{"formula": "H_O in a-GaZnO (Ga:Zn = 5:1)", "case": "averaged over sites, Fermi level at EC, chemical potentials from ½O₂ and ½H₂", "xc": "HSE06 (relaxed in HSE06)", "remark": "a learned potential made the glass; not checked against measurements", "formation energy in charge state +1 [eV]": 4.15, "formation energy in charge state -1 [eV]": 4.28}
{"formula": "Mo(C₆H₆) adsorbed on CN-precovered Mo(110) with 4.5 CN per nm²", "case": "lateral cell area: 1.12 nm²", "xc": "rev-vdW-DF2", "remark": "this method missed its lab check on clean surfaces; the layer rearranges into a higher form than its reference, and a lower one may exist", "formation energy with Mo(s), CH₄(g) and H₂(g) as reference states [eV]": 4.59}
{"formula": "SiH₂Cl* on Ni/Si-terminated NiSi(111)", "xc": "r2SCAN+rVV10//rev-vdW-DF2", "remark": "the same calculation in rev-vdW-DF2 missed its lab check", "ΔEf (vs. SiH₄(g), HCl(g), H₂(g)) [eV]": -1.88}
{"formula": "Cl interstitial defect in amorphous InGaZnO₄, cooling rate = 270 K/ps", "case": "EF = E_CBM, with respect to ½Cl₂, site geometry at charge -1: chloride ion, d(Cl–Zn) = 2.34 Å, d(Cl–In) = 2.53 Å", "xc": "HSE06 hybrid DFT", "remark": "a learned potential made the glass; not checked against measurements; one site in one model", "formation energy in charge state -1 [eV]": -1.13}
{"formula": "Ta(NH2)Br adsorbed on N-terminated ε-TaN(10-11)", "xc": "rev-vdW-DF2", "remark": "this method missed its lab check", "E_f (vs. Ta(s), HBr(g), NH₃(g), H₂(g)) [eV]": -3.31}
{"formula": "cyclo[CH(O)CHCHCHCH](ads) on Ni(111)", "xc": "rev-vdW-DF2", "remark": "this method missed its lab check", "ΔEf (vs. H₂O(g), CH₄(g), H₂(g)) [eV]": 5.19}
{"formula": "SiHOC(CH₃)(CHC(CH₃)(O)) surface species on Co/Si-terminated CoSi₂(110)", "xc": "RPBE//rev-vdW-DF2", "remark": "the same calculation in rev-vdW-DF2 missed its lab check", "E_f (vs. CH₄(g), H₂O(g), SiH₄(g), H₂(g)) [eV]": 5.79}
{"formula": "oxygen vacancy in amorphous In–Ga–Zn–O (In:Ga:Zn = 2:1:3)", "case": "O site with 2 In + 2 Zn neighbours, averaged over 4 sites, EF = CBM, ½O₂ reference", "xc": "HSE06 hybrid DFT", "remark": "a learned potential made the glass; not checked against measurements; some of its traps are shallow in r2SCAN, and may ionise in a larger cell", "formation energy in charge state 0 [eV]": 3.25}
{"formula": "substitutional N on the O site in amorphous Ga-Zn-O (Ga:Zn = 1:2)", "case": "O position with first-shell Ga at 1.83, 1.85 Å and Zn at 1.99 Å in the undefected host, EF at the CB minimum, (1/2)N₂ and (1/2)O₂ as energy references", "xc": "HSE06 (relaxed in HSE06)", "remark": "a learned potential made the glass; not checked against measurements, and a related check on crystals missed; one site in one model", "formation energy in charge state +1 [eV]": 6.32, "formation energy in charge state 0 [eV]": 4.73, "formation energy in charge state -1 [eV]": 3.22}
{"formula": "cyclo[C(CCH)CHCHCHCH] adsorbed on Al/Co-terminated CoAl(110)", "xc": "r2SCAN+rVV10//rev-vdW-DF2", "remark": "the same calculation in rev-vdW-DF2 missed its lab check; the slab's lower magnetic state isn't used", "formation energy ΔEf with respect to gaseous CH₄ and H₂ [eV]": 7.61}
{"formula": "chlorine incorporated in place of oxygen in an amorphous oxide of In, Ga and Zn in the atomic ratio 1:2:1", "case": "averaged over sites, Fermi level at EC, chemical potentials from ½Cl₂ and ½O₂", "xc": "r2SCAN meta-GGA", "remark": "a learned potential made the glass; not checked against measurements; some of its traps are shallow in r2SCAN, and may ionise in a larger cell", "formation energy in charge state -1 [eV]": 3.02}
{"formula": "atomic O adsorbed on Si-terminated ZrSi2(021) (axes c < a < b)", "xc": "RPBE//rev-vdW-DF2", "remark": "the same calculation in rev-vdW-DF2 missed its lab check", "formation energy ΔEf with respect to gaseous H₂O and H₂ [eV]": -1.07}
{"formula": "HCO on the Sc/Si-terminated ScSi(010) surface (c < a < b setting)", "xc": "RPBE//rev-vdW-DF2", "remark": "the same calculation in rev-vdW-DF2 missed its lab check; the program warned about an electronic state", "ΔEf (vs. CH₄(g), H₂O(g), H₂(g)) [eV]": 1.37}
{"formula": "Ti(N(CH3)2)2 adsorbed on Al-terminated γ-TiAl(110)", "xc": "rev-vdW-DF2", "remark": "this method missed its lab check", "E_f (vs. Ti(s), CH₄(g), NH₃(g), H₂(g)) [eV]": 1.10}
{"formula": "SiClF/C54-TiSi₂(111) (Si-terminated, Si precoverage 17.6 nm⁻²)", "case": "lateral cell area: 1.36 nm²", "xc": "RPBE//rev-vdW-DF2", "remark": "the same calculation in rev-vdW-DF2 missed its lab check on clean surfaces; the surface itself rearranges; the layer rearranges into a lower form than its reference; the layer has a lower arrangement that the search missed; the search may have missed a lower arrangement of the layer", "E_f (vs. HF(g), SiH₄(g), HCl(g), H₂(g)) [eV]": -2.70, "adsorption energy difference from the bare surface (positive if weaker) [eV]": -0.99}
{"formula": "Al(CH3CH(CH2)CH3) adsorbed on Al/Ir-terminated IrAl(110)", "xc": "r2SCAN+rVV10//rev-vdW-DF2", "remark": "the same calculation in rev-vdW-DF2 missed its lab check", "formation energy with Al(s), CH₄(g) and H₂(g) as reference states [eV]": 0.63}
{"formula": "Mo(HCl)(NH₂)Cl₄ adsorbed on the Mo/N-terminated (001) surface of β-Mo₂N", "xc": "rev-vdW-DF2", "remark": "this method missed its lab check; some starts fell apart, so it may be short-lived", "E_f (vs. Mo(s), HCl(g), NH₃(g), H₂(g)) [eV]": -4.68}
{"formula": "Cl interstitial in amorphous Ga₂O₃", "case": "mean over sites, Fermi level at the conduction band minimum, against ½Cl₂", "xc": "HSE06 hybrid DFT", "remark": "a learned potential made the glass; not checked against measurements", "formation energy in charge state -1 [eV]": -1.15}
{"formula": "cyclo[C(CHCH)CH(O)CHCHCHCH](ads) on Ru(10-11)", "xc": "r2SCAN+rVV10//rev-vdW-DF2", "remark": "the same calculation in rev-vdW-DF2 missed its lab check", "ΔEf (vs. CH₄(g), H₂O(g), H₂(g)) [eV]": 6.69}
{"formula": "CHC on Si-terminated MnP-type RhSi(011), axes b < a < c", "xc": "rev-vdW-DF2", "remark": "this method missed its lab check", "formation energy ΔEf with respect to gaseous CH₄ and H₂ [eV]": 3.32}
{"formula": "substitutional N on the O site in amorphous In-Zn-O (In:Zn = 5:1)", "case": "O site, pre-defect bonds to In of 2.04/2.07/2.11 Å, EF = EC, vs. ½N₂ and ½O₂", "xc": "HSE06 (relaxed in HSE06)", "remark": "a learned potential made the glass; not checked against measurements, and a related check on crystals missed; one site in one model", "formation energy in charge state +1 [eV]": 4.64, "formation energy in charge state 0 [eV]": 4.71, "formation energy in charge state -1 [eV]": 4.80}
{"formula": "Ru(CH₃)Cl(CO)₃ adsorbed on the Al-terminated RuAl(100) surface", "xc": "r2SCAN+rVV10//rev-vdW-DF2", "remark": "the same calculation in rev-vdW-DF2 missed its lab check; some starts fell apart, so it may be short-lived", "formation energy with Ru(s), CH₄(g), H₂O(g), HCl(g) and H₂(g) as reference species [eV]": 4.53}
{"formula": "an O vacancy near the interface of amorphous Al2O3 on amorphous InGa3Zn2O8", "case": "2.4 Å into the amorphous InGa3Zn2O8 from interface 1, at a site bonded to 2 Ga + 2 Zn, Fermi level at the VBM of amorphous InGa3Zn2O8, against O2 molecules", "xc": "HISS", "remark": "one site in one model; includes a wider rearrangement of the stack; not converged with the cell's size; not checked against measurements", "defect formation energy in charge state +1 [eV]": 1.04, "defect formation energy in charge state 0 [eV]": 4.25}
{"formula": "F interstitial in amorphous In-Ga-O (In:Ga = 2:1)", "case": "fluoride site at q = -1, bond lengths F–Ga 2.07 Å, F–In 2.24 and 2.29 Å, Fermi level at the CBM, relative to ½F₂", "xc": "HISS", "remark": "a learned potential made the glass; not checked against measurements; one site in one model", "formation energy in charge state -1 [eV]": -2.49}